First-principles data

Compound	Case	Theory	Remark	Result
amorphous indium gallium zinc oxide with an atomic ratio of In:Ga:Zn = 5:1:6	O atom (bonded to 3 In and 1 Zn; 3.87 Å from the defect) at interstitial H (charge +1; as a hydroxyl; nearest metals Zn at 2.4 Å, In at 2.5 Å, In at 2.6 Å, In at 2.7 Å and In at 3.0 Å)	HSE06 on r2SCAN geometries	such values missed their lab check; a learned potential made the glass; the structure isn't a minimum in HSE06	C_Q(¹⁷O) 3.31 MHz
amorphous indium gallium zinc oxide with an atomic ratio of In:Ga:Zn = 1:1:2	O atom (bonded to 1 In and 3 Zn; 3.83 Å from the defect) at interstitial H (charge -1; as a hydroxyl; nearest metals Zn at 2.4 Å, Zn at 2.5 Å, Zn at 2.5 Å, Ga at 2.5 Å and Zn at 2.9 Å)	r²SCAN	such values missed their lab check; a learned potential made the glass; it may ionize in a larger cell; metals trap two of the electrons, and in HSE06 such forms are almost never as stable as charge +1	C_Q(¹⁷O) 2.45 MHz; quadrupole asymmetry parameter η 0.56
amorphous In-Ga-Zn oxide (In:Ga:Zn = 10:1:1)	O atom (bonded to 2 In and 1 Ga; 3.45 Å from the defect) at an O vacancy (charge 0; the missing O was bonded to 4 In; nearest metals In at 1.5 Å, In at 1.9 Å, In at 2.4 Å, In at 2.6 Å and In at 3.7 Å)	HSE06 on r2SCAN geometries	such values missed their lab check; a learned potential made the glass; includes a lasting rearrangement of the glass; the sign means little, as η is near 1	C_Q(¹⁷O) 4.16 MHz
amorphous indium-gallium oxide (1:1 In:Ga)	O atom (bonded to 2 In and 1 Ga at 1.83 to 2.16 Å), pristine, quenched model 8	LAK on r2SCAN geometries	such values missed their lab check; a learned potential made the glass	C_Q(¹⁷O) 4.21 MHz
amorphous indium-zinc oxide (2:1 In:Zn)	O atom (bonded to 1 In and 3 Zn; 3.42 Å from the defect) at an O vacancy holding one H (charge +1; as H on metal; the missing O was bonded to 3 In; nearest metals In at 1.7 Å, In at 2.0 Å, In at 3.3 Å, Zn at 3.5 Å and In at 3.6 Å)	HSE06 on r2SCAN geometries	such values missed their lab check; a learned potential made the glass; includes a lasting rearrangement of the glass	C_Q(¹⁷O) -2.74 MHz
amorphous Ga-Zn oxide (Ga:Zn = 1:2)	O atom (bonded to 1 Ga and 2 Zn at 1.79 to 1.93 Å), defect-free, quenched sample 6	LAK on r2SCAN geometries	such values missed their lab check; a learned potential made the glass	C_Q(¹⁷O) 4.19 MHz
amorphous gallium-zinc oxide (5:1 Ga:Zn)	O atom (bonded to 3 Ga at 1.84 to 2.02 Å), pristine, quenched model 5	r2SCAN with semicore states	such values missed their lab check; a learned potential made the glass	C_Q(¹⁷O) 4.40 MHz
amorphous In-Ga-Zn oxide (In:Ga:Zn = 1:4:1)	O atom (bonded to 2 Ga and 1 Zn; 3.48 Å from the defect) at interstitial H (charge +1; as a hydroxyl; nearest metals Ga at 2.3 Å, Ga at 2.6 Å, In at 2.7 Å, Zn at 3.0 Å and Ga at 3.2 Å)	HSE06 on r2SCAN geometries	such values missed their lab check; a learned potential made the glass	C_Q(¹⁷O) 5.09 MHz
amorphous In-Ga oxide (In:Ga = 1:2)	O atom (bonded to 3 Ga; 2.38 Å from the defect) at an O vacancy holding two H (charge +2; as one H on metal and a hydroxyl; the missing O was bonded to 3 Ga; nearest metals Ga at 1.8 Å, Ga at 2.3 Å, Ga at 2.7 Å, Ga at 3.0 Å and Ga at 3.0 Å)	r²SCAN	such values missed their lab check; a learned potential made the glass	C_Q(¹⁷O) 6.85 MHz; quadrupole asymmetry parameter η 0.22
amorphous indium gallium zinc oxide with an atomic ratio of In:Ga:Zn = 2:3:1	O atom (bonded to 1 In, 1 Ga and 2 Zn; to 2 In, 1 Ga and 1 Zn without the defect; 2.45 Å from the defect) at interstitial H (charge -1; as H on metal; nearest metals In at 1.8 Å, Ga at 1.9 Å, In at 2.5 Å, Zn at 2.6 Å and In at 3.2 Å)	r²SCAN	such values missed their lab check; a learned potential made the glass; usually not the lowest form at this charge; the sign means little, as η is near 1	C_Q(¹⁷O) -1.14 MHz; quadrupole asymmetry parameter η 0.95
amorphous In-Zn oxide (In:Zn = 1:2)	O atom (bonded to 1 In and 3 Zn at 1.97 to 2.21 Å), defect-free, quenched sample 7	LAK on r2SCAN geometries	such values missed their lab check; a learned potential made the glass	C_Q(¹⁷O) 1.84 MHz
amorphous indium-zinc oxide (1:1 In:Zn)	O atom (bonded to 1 In and 3 Zn; 2.79 Å from the defect) at an O vacancy holding one H (charge +1; as H on metal; the missing O was bonded to 1 In and 2 Zn; nearest metals Zn at 1.8 Å, Zn at 1.9 Å, In at 2.4 Å, In at 3.4 Å and Zn at 3.5 Å)	HSE06 on r2SCAN geometries	such values missed their lab check; a learned potential made the glass	C_Q(¹⁷O) 2.16 MHz
amorphous gallium-zinc oxide (2:1 Ga:Zn)	O atom (bonded to 2 Ga and 1 Zn at 1.80 to 1.99 Å) (the higher in coupling of 2 such), pristine, quenched model 3	r2SCAN with semicore states	such values missed their lab check; a learned potential made the glass	C_Q(¹⁷O) 5.78 MHz
amorphous gallium-zinc oxide (1:1 Ga:Zn)	O atom (bonded to 1 Ga and 2 Zn; 2.95 Å from the defect) at an O vacancy holding two H (charge 0; as two H on metals; the missing O was bonded to 2 Ga and 1 Zn; nearest metals Ga at 1.7 Å, Ga at 2.9 Å, Ga at 3.1 Å, Zn at 3.6 Å and Ga at 3.7 Å)	r²SCAN	such values missed their lab check; a learned potential made the glass; includes a lasting rearrangement of the glass	C_Q(¹⁷O) 5.18 MHz; quadrupole asymmetry parameter η 0.40
amorphous In-Zn oxide (In:Zn = 5:1)	O atom (bonded to 2 In and 2 Zn; to 1 In and 2 Zn without the defect; 2.77 Å from the defect) at interstitial H (charge -1; as H on metal; nearest metals In at 1.9 Å, In at 2.0 Å, Zn at 2.7 Å, In at 2.9 Å and In at 3.5 Å)	HSE06 on r2SCAN geometries	such values missed their lab check; a learned potential made the glass; usually not the lowest form at this charge; includes a lasting rearrangement of the glass	C_Q(¹⁷O) -1.60 MHz
amorphous indium-gallium oxide (1:5 In:Ga)	O atom (bonded to 1 In and 3 Ga; 3.63 Å from the defect) at interstitial H (charge -1; as a hydroxyl; nearest metals Ga at 2.3 Å, Ga at 2.6 Å, In at 2.7 Å, Ga at 2.8 Å and Ga at 3.1 Å)	LAK on r2SCAN geometries	such values missed their lab check; a learned potential made the glass; metals trap two of the electrons, and in HSE06 such forms are almost never as stable as charge +1	C_Q(¹⁷O) 2.96 MHz
amorphous In-Ga-Zn oxide (In:Ga:Zn = 2:1:3)	O atom (of a hydroxyl; neighbours Zn at 2.05 Å (which has 5 O), Zn at 2.09 Å (5 O), In at 2.27 Å (6 O); H at 1.014 Å; 1.01 Å from the defect) at interstitial H (charge -1; as a hydroxyl; nearest metals Zn at 2.2 Å, In at 2.4 Å, In at 2.6 Å, Zn at 2.7 Å and Zn at 2.8 Å)	LAK on r2SCAN geometries	such values missed their lab check; a learned potential made the glass; it may ionize in a larger cell; metals trap two of the electrons, and in HSE06 such forms are almost never as stable as charge +1	C_Q(¹⁷O) -4.24 MHz; quadrupole asymmetry parameter η 0.21
amorphous indium gallium zinc oxide with an atomic ratio of In:Ga:Zn = 3:2:1	O atom (bonded to 1 In and 2 Ga; 2.62 Å from the defect) at an O vacancy holding one H (charge +1; as H on metal; the missing O was bonded to 3 In and 1 Ga; nearest metals In at 2.1 Å, In at 2.3 Å, In at 2.3 Å, Ga at 2.4 Å and Ga at 3.7 Å)	LAK on r2SCAN geometries	such values missed their lab check; a learned potential made the glass	C_Q(¹⁷O) 4.82 MHz
amorphous indium gallium zinc oxide with an atomic ratio of In:Ga:Zn = 1:2:1	O atom (bonded to 3 In and 1 Ga; 3.99 Å from the defect) at an O vacancy holding two H (charge 0; as two H on metals; the missing O was bonded to 1 In, 1 Ga and 1 Zn; nearest metals Zn at 1.8 Å, Ga at 2.1 Å, In at 2.6 Å, Ga at 3.1 Å and Ga at 3.2 Å)	HSE06 on r2SCAN geometries	such values missed their lab check; a learned potential made the glass	C_Q(¹⁷O) 3.17 MHz
amorphous InGaZnO4 (a-InGaZnO4)	O atom (neighbours Zn at 1.89 Å (which has 4 O), Zn at 1.94 Å (3 O), In at 2.05 Å (4 O), Zn at 2.33 Å (5 O); 3.89 Å from the defect) at an O vacancy with one H 2.7 Å away (charge -1; as H on metal; the missing O was bonded to 1 In and 3 Zn; the metals nearest to the vacant site are In at 1.4 Å, Zn at 2.2 Å, Zn at 2.4 Å, Zn at 3.0 Å and In at 3.2 Å)	HSE06 on r2SCAN geometries	such values missed their lab check; a learned potential made the glass; metals trap two of the electrons, and in HSE06 such forms are almost never as stable as charge +1; includes a lasting rearrangement of the glass	C_Q(¹⁷O) 4.19 MHz; quadrupole asymmetry parameter η 0.86
amorphous indium-gallium oxide (2:1 In:Ga)	O atom (bonded to 3 In and 1 Ga; 3.41 Å from the defect) at an O vacancy (charge +2; the missing O was bonded to 4 In; nearest metals In at 2.3 Å, In at 2.3 Å, In at 2.5 Å, In at 2.7 Å and Ga at 3.8 Å)	LAK on r2SCAN geometries	such values missed their lab check; a learned potential made the glass	C_Q(¹⁷O) -1.42 MHz
amorphous indium gallium zinc oxide with an atomic ratio of In:Ga:Zn = 4:1:1	O atom (bonded to 4 In; 3.10 Å from the defect) at an O vacancy holding one H (charge -1; as H on metal; the missing O was bonded to 3 In; nearest metals In at 2.0 Å, In at 2.1 Å, In at 2.3 Å, In at 3.1 Å and In at 3.3 Å)	HSE06 on r2SCAN geometries	such values missed their lab check; a learned potential made the glass; metals trap two of the electrons, and in HSE06 such forms are almost never as stable as charge +1; includes a lasting rearrangement of the glass	C_Q(¹⁷O) 1.63 MHz
amorphous indium gallium zinc oxide with an atomic ratio of In:Ga:Zn = 2:1:2	O atom (bonded to 1 Ga and 2 Zn; to 1 In, 1 Ga and 2 Zn without the defect; 2.77 Å from the defect) at interstitial H (charge -1; as a hydroxyl; nearest metals Ga at 2.3 Å, Zn at 2.4 Å, In at 2.9 Å, Zn at 3.1 Å and In at 3.3 Å)	r²SCAN	such values missed their lab check; a learned potential made the glass; the structure isn't a minimum in HSE06; metals trap two of the electrons, and in HSE06 such forms are almost never as stable as charge +1; includes a lasting rearrangement of the glass	C_Q(¹⁷O) 5.06 MHz; quadrupole asymmetry parameter η 0.71
amorphous indium-zinc oxide (1:3 In:Zn)	O atom (bonded to 1 In and 3 Zn at 2.02 to 2.17 Å), pristine, quenched model 6	r2SCAN with semicore states	such values missed their lab check; a learned potential made the glass	C_Q(¹⁷O) 3.23 MHz
amorphous indium gallium zinc oxide with an atomic ratio of In:Ga:Zn = 3:1:1	O atom (bonded to 2 Ga and 1 Zn; 2.77 Å from the defect) at an O vacancy holding two H (charge 0; as two H on metals; the missing O was bonded to 4 In; nearest metals In at 2.1 Å, In at 2.2 Å, In at 2.4 Å, In at 2.6 Å and In at 3.8 Å)	HSE06 on r2SCAN geometries	such values missed their lab check; a learned potential made the glass; the structure isn't a minimum in HSE06	C_Q(¹⁷O) 4.08 MHz
amorphous indium gallium zinc oxide with an atomic ratio of In:Ga:Zn = 1:3:6	O atom (of a hydroxyl; neighbours Zn at 1.96 Å (which has 4 O), In at 2.03 Å (4 O); H at 0.993 Å; 0.99 Å from the defect) at interstitial H (charge +1; as a hydroxyl; nearest metals Zn at 2.5 Å, Ga at 2.7 Å, In at 2.8 Å, Zn at 3.0 Å and Zn at 3.1 Å)	LAK on r2SCAN geometries	such values missed their lab check; a learned potential made the glass	C_Q(¹⁷O) 6.58 MHz; quadrupole asymmetry parameter η 0.79
amorphous Ga2O3 (a-Ga2O3)	O atom (bonded to 4 Ga; 2.57 Å from the defect) at interstitial H (charge -1; as H on metal; nearest metals Ga at 1.5 Å, Ga at 2.2 Å, Ga at 2.7 Å, Ga at 2.8 Å and Ga at 2.9 Å)	LAK on r2SCAN geometries	such values missed their lab check; a learned potential made the glass; usually not the lowest form at this charge	C_Q(¹⁷O) 2.25 MHz